Computed values

| Formula | Space group | System | Functional | Result |
|---|---|---|---|---|
| Ag3S4Ta | P-43m, No. 215 | Cl_S | r2SCAN+rVV10 with HSE06 band edges | (−/+) charge transition level above the VBM 1.52 eV; (−/+) charge transition level below the CBM 1.26 eV |
| BaHgSe2 | Pmc21, No. 26 | v_Hg, site 2b at 0.5 0.14 0.51 | hybrid DFT (HSE06) | (0/2+) charge transition level above the VBM 0.64 eV; (0/2+) charge transition level below the CBM 0.93 eV; (2−/0) charge transition level above the VBM 0.72 eV; (2−/0) charge transition level below the CBM 0.84 eV |